crystal & symmetry & system & theory & remark & result \\
\hline
BaSr2Ge & Cmcm, no. 63 & - & r2SCAN & - & magnetic moment per atom 0.02 μ_B/atom \\
L10 FeAu & - & - & r²SCAN with spin–orbit coupling & - & magnetocrystalline anisotropy constant -0.24 MJ/m³; magnetocrystalline anisotropy (MCA) -0.045 meV per magnetic atom \\
CaSnF6 & R-3, no. 148 & Sb_{Sn}, in the growth that favours it most & r²SCAN with HSE06 band edges & - & formation energy at the VBM for charge state 0 1.26 eV \\
NiPd6Pt & P4/mmm, no. 123 & - & r2SCAN & - & V_zz at the Pt nucleus -3.38 ×10²¹ V/m²; quadrupole asymmetry parameter for platinum 0.00 \\
Cu2CdSiSe2S2 & C2, no. 5 & - & GW (G0W0 from r²SCAN) & - & theoretical energy gap 1.90 eV \\
CrRhPt & I4mm, no. 107 & - & r2SCAN & - & V_zz at the Pt nucleus 9.38 ×10²¹ V/m²; quadrupole asymmetry parameter for platinum 0.16 \\
V2FeRh3 & Cmmm & - & r²SCAN with spin–orbit coupling & - & orbital moment μ_L of Fe for b-axis magnetisation 0.051 μ_B; Fe orbital moment for magnetization along the c axis 0.052 μ_B \\
amorphous HfAl2O5 & - & Cu on Al's site & HSE06 & this method missed its lab check; a learned potential made the glass & σ of the vertical level E − E_V over sites, q = 0 → -1 0.45 eV; σ of the vertical level E − E_V over sites, q = -1 → 0 0.25 eV; σ of the vertical level E − E_V over sites, q = -1 → -2 0.58 eV; σ of the vertical level E − E_V over sites, q = -2 → -1 0.38 eV \\